Formula, Case, Functional, Remark, Result
amorphous tantalum-oxygen (28.6 at.% Ta and 71.4 at.% O), "In_Ta center, mean value for the sites sampled", HSE06 hybrid DFT, this method failed its lab check; a learned potential made the glass, acceptor level (0/-1) above Ev 2.31 eV; acceptor level (0/-1) below Ec 2.57 eV; double acceptor level (-1/-2) above Ev 1.47 eV; double acceptor level (-1/-2) below Ec 3.41 eV; triple acceptor level (-2/-3) above Ev 4.76 eV; triple acceptor level (-2/-3) below Ec 0.13 eV
a-Si3N4, "Eu_Si center, mean value for the sites sampled", r2SCAN meta-GGA, the same calculation in HSE06 failed its lab check in oxides; a learned potential made the glass, acceptor level (0/-1) above Ev 0.26 eV; double acceptor level (-1/-2) above Ev 2.17 eV
amorphous gallium-oxygen (40 at.% Ga and 60 at.% O), "Ti_i center, mean value for the sites sampled", HSE06 hybrid DFT, this method failed its lab check; a learned potential made the glass; only 3 of 6 sites gave a value, donor level (+1/0) above Ev 4.07 eV; donor level (+1/0) below Ec -0.35 eV; transition level (+2/0) above Ev 3.77 eV; transition level (+2/0) below Ec -0.05 eV
amorphous titanium-oxygen (33.3 at.% Ti and 66.7 at.% O), "Y_Ti center, mean value for the sites sampled", r2SCAN meta-GGA, the same calculation in HSE06 failed its lab check; a learned potential made the glass, acceptor level (0/-1) above Ev 0.45 eV